cobalt disilicide (CoSi2) in Fm-3m, fluorite, under uniaxial compressive stress in the [100] direction
functional: r²SCAN
d(Si–Si) of the most stretched bond at a compressive strain of 0%: 2.656 angstrom
d(Si–Si) of the most stretched bond at a compressive strain of 0.8%: 2.665 angstrom
d(Si–Si) of the most stretched bond at a compressive strain of 2%: 2.677 angstrom
d(Si–Si) of the most stretched bond at a compressive strain of 4%: 2.697 angstrom
d(Si–Si) of the most stretched bond at a compressive strain of 6%: 2.718 angstrom
d(Si–Si) of the most stretched bond at a compressive strain of 8%: 2.738 angstrom

tungsten silicide (WSi2) in I4/mmm, C11b structure, equibiaxial tension in the (001) plane, out-of-plane stress relaxed
functional: r²SCAN
remark: past the first instability in r2SCAN
interatomic distance of the Si-Si neighbours stretched most by the load at 14% biaxial strain: 2.904 angstrom
interatomic distance of the Si-Si neighbours stretched most by the load at 16% biaxial strain: 2.944 angstrom
interatomic distance of the Si-Si neighbours stretched most by the load at 18% biaxial strain: 2.984 angstrom

Si in Fd-3m, under a constant hydrostatic pressure of 4 GPa, in tension along [100], other stresses relaxed, stress and strain counted from the hydrostatic state
functional: r²SCAN
length of the most stretched Si–Si bond at 12.5% tensile strain: 2.384 angstrom
length of the most stretched Si–Si bond at 15% tensile strain: 2.399 angstrom
length of the most stretched Si–Si bond at 17.5% tensile strain: 2.415 angstrom
length of the most stretched Si–Si bond at 20% tensile strain: 2.432 angstrom
length of the most stretched Si–Si bond at 22.5% tensile strain: 2.449 angstrom
length of the most stretched Si–Si bond at 25% tensile strain: 2.460 angstrom